Ruddlesden-Popper Rb$_{2}$SrNb$_{2}$O$_{7}$ was studied in r2SCAN meta-GGA, where its atomic volume equals 15.1 Å³ per atom. A single tungsten impurity atom in Ti$_{4}$C$_{3}$ (#12) was studied in r2SCAN meta-GGA, where its solution energy of W equals 0.57 eV, its heat of solution of tungsten at its solubility limit equals 0.60 eV and its volume change per W solute atom equals -1.2 Å^3. Within RPBE, Lu2MoTc3 (P63/mmc) (remark: −2.98 eV on another face) is found to have an energy of sulfur adsorption with the revised Perdew–Burke–Ernzerhof (RPBE) functional of -2.73 eV. Within r2SCAN meta-GGA, MgPd$_{2}$Si (#63) is found to have a shear elastic modulus of 50 GPa and an elastic modulus of 133 GPa.